First-principles data

Calculations on BaCuB2O5 [C2] with r2SCAN yield an elastic constant (C11) of 131 GPa, an elastic constant (C12) of 40.3 GPa, an elastic constant (C13) of 53.4 GPa, an elastic constant (C22) of 166 GPa, an elastic constant (C23) of 35.7 GPa and an elastic constant (C33) of 60.0 GPa.
Calculations on Pt2AgGe4 [C2/m] with r2SCAN yield an elastic constant (C44) of 11.6 GPa, an elastic constant (C55) of 12.8 GPa, an elastic constant (C66) of 18.0 GPa, an elastic constant (C15) of 6.4 GPa, an elastic constant (C25) of -4.2 GPa and an elastic constant (C35) of -0.3 GPa.